At the DFT-r2SCAN level, RhSnBi (F-43m) shows a states at the Fermi level of 0.58 per eV per atom. At the DFT-r2SCAN level, Ni3PtSi4 (No. 25) shows a states at the Fermi level of 0.25 per eV per atom.